Crystal	Symmetry	Case	Functional	Remark	Result
4H-SiC	-	V$_{\mathrm{C}}$–Ge$_{\mathrm{Si}}$, 4H polytype, charge -1, spin 1/2, on the hexagonal site of C and the hexagonal site of Si, about C1 symmetry, nucleus: C with 4 Si at 1.87 to 1.89 Å, 4.81 Å from the atom with the most spin	r2SCAN on HSE06 geometries	-	spin-up minus spin-down electron count in the atom's Voronoi cell 0.034 electrons
diamond cubic Si	Fd$\bar{3}$m	C$_{\mathrm{i}}$–Au$_{\mathrm{Si}}$, charge 0, spin 3/2, about Cs symmetry, nucleus: Si with 4 Si at 2.32 to 2.36 Å, 3.39 Å from the atom with the most spin, mean of 2 alike	HSE06	a state with opposed spins is lower; the ground state is unsure	spin-up minus spin-down electron count in the atom's Voronoi cell 0.076 electrons; local s-channel spin population (PAW-sphere projection) 0.005 electrons; integrated p spin density inside the atomic PAW sphere 0.028 electrons; N$_{d}$↑ − N$_{d}$↓ in the atom's PAW sphere 0.004 electrons
zinc blende Si$_{0.5}$Ge$_{0.5}$	-	Si$_{\mathrm{i}}$ center, an ordered alloy, charge -1, spin 1/2, about C1 symmetry, nucleus: Si with 3 Ge at 2.34 to 2.56 Å and 1 Si at 2.46 Å, part of the defect, 2.55 Å from the atom with the most spin	HSE06	the state is in doubt; probably depends on the cell's size	spin-up minus spin-down electron count in the atom's Voronoi cell 0.150 electrons; local s-channel spin population (PAW-sphere projection) 0.003 electrons; integrated p spin density inside the atomic PAW sphere 0.057 electrons; N$_{d}$↑ − N$_{d}$↓ in the atom's PAW sphere 0.001 electrons
monoclinic HfO$_{2}$	-	W$_{\mathrm{i}}$ center, charge +3, spin 1/2, about C1 symmetry, nucleus: Hf with 7 O at 2.07 to 2.21 Å, 2.85 Å from the atom with the most spin	DD-PBE0 on HSE06 geometries	-	spin-up minus spin-down electron count in the atom's Voronoi cell 0.084 electrons
alpha-Al$_{2}$O$_{3}$	R$\bar{3}$c	Cu$_{\mathrm{Al}}$ center, charge -1, spin 1/2, about C1 symmetry, nucleus: Cu with 6 O at 1.92 to 2.16 Å, part of the defect and with the most spin	DD-PBE0 on HSE06 geometries	-	spin-up minus spin-down electron count in the atom's Voronoi cell 0.816 electrons
alpha-quartz SiO$_{2}$	P3$_{2}$21	Cu$_{\mathrm{i}}$–Al$_{\mathrm{Si}}$, charge -1, spin 1/2, about C2 symmetry, nucleus: Si with 4 O at 1.65 to 1.72 Å and 1 Cu at 2.30 Å, 2.3 Å from the atom with the most spin	HSE06	this charge is never the stable one	spin-up minus spin-down electron count in the atom's Voronoi cell 0.231 electrons; local s-channel spin population (PAW-sphere projection) 0.036 electrons; integrated p spin density inside the atomic PAW sphere 0.058 electrons; N$_{d}$↑ − N$_{d}$↓ in the atom's PAW sphere 0.024 electrons
rutile SnO2	P42/mnm	N on O's site, charge +3, spin 1, about C1 symmetry, nucleus: Sn with 4 O at 1.92 to 2.07 Å and 1 N at 2.22 Å, 2.22 Å from the atom with the most spin	HSE06	this charge is never the stable one	spin-up minus spin-down electron count in the atom's Voronoi cell 0.022 electrons; local s-channel spin population (PAW-sphere projection) 0.004 electrons; integrated p spin density inside the atomic PAW sphere 0.011 electrons; N$_{d}$↑ − N$_{d}$↓ in the atom's PAW sphere 0.018 electrons; f-projected spin magnetization within the atom's PAW sphere 0.007 electrons
hafnon (HfSiO$_{4}$)	-	B$_{\mathrm{Si}}$ center, charge 0, spin 1/2, about Cs symmetry, nucleus: Hf with 8 O at 2.06 to 2.30 Å, 2.3 Å from the atom with the most spin	r2SCAN on HSE06 geometries	-	spin-up minus spin-down electron count in the atom's Voronoi cell -0.007 electrons
Si$_{2}$N$_{2}$O	Cmc2$_{1}$	V$_{\mathrm{O}}$–V$_{\mathrm{O}}$, charge -1, spin 1/2, about Cs symmetry, nucleus: Si with 3 N at 1.76 to 1.83 Å and 1 Si at 2.44 Å, with the most spin, mean of 2 alike	r2SCAN on HSE06 geometries	-	spin-up minus spin-down electron count in the atom's Voronoi cell 0.167 electrons
beta-Si$_{3}$N$_{4}$	-	C$_{\mathrm{Si}}$–C$_{\mathrm{Si}}$, charge +1, spin 1/2, about Cs symmetry, nucleus: Si with 4 N at 1.71 to 1.77 Å, 3.95 Å from the atom with the most spin, mean of 2 alike	HSE06	-	spin-up minus spin-down electron count in the atom's Voronoi cell 0.003 electrons; integrated p spin density inside the atomic PAW sphere 0.001 electrons; N$_{d}$↑ − N$_{d}$↓ in the atom's PAW sphere 0.001 electrons
wurtzite GaN	-	Cu$_{\mathrm{Ga}}$ center, charge +1, spin 3/2, about C3v symmetry, nucleus: Ga with 4 N at 1.94 to 1.96 Å, 6.37 Å from the atom with the most spin, mean of 6 alike	PBEsol on HSE06 geometries	-	spin-up minus spin-down electron count in the atom's Voronoi cell 0.001 electrons
HfZrO4	Pc	Ti on Hf's site, polar orthorhombic phase, Hf and Zr in alternate (001) planes, charge +2, spin 1, about C1 symmetry, nucleus: Ti with 7 O at 1.90 to 2.21 Å, part of the defect, 2.21 Å from the atom with the most spin	HSE06	a lower, rearranged state exists	spin-up minus spin-down electron count in the atom's Voronoi cell -0.060 electrons; local s-channel spin population (PAW-sphere projection) -0.003 electrons; integrated p spin density inside the atomic PAW sphere -0.005 electrons; N$_{d}$↑ − N$_{d}$↓ in the atom's PAW sphere -0.057 electrons
monoclinic ZrO$_{2}$	P2$_{1}$/c	H$_{\mathrm{i}}$–V$_{\mathrm{O}}$, charge -2, spin 1/2, on the O site with 4 Zr at a mean 2.21 Å, about C1 symmetry, nucleus: Zr with 1 H at 1.98 Å and 6 O at 2.12 to 2.31 Å, 3.28 Å from the atom with the most spin	PBEsol on HSE06 geometries	-	spin-up minus spin-down electron count in the atom's Voronoi cell 0.137 electrons
cubic InP	F$\bar{4}$3m	V$_{\mathrm{P}}$–V$_{\mathrm{In}}$, charge -1, spin 1/2, about C3v symmetry, nucleus: In with 4 P at 2.56 to 2.58 Å, 4.01 Å from the atom with the most spin, mean of 6 alike	r2SCAN on HSE06 geometries	this charge is never the stable one	spin-up minus spin-down electron count in the atom's Voronoi cell 0.005 electrons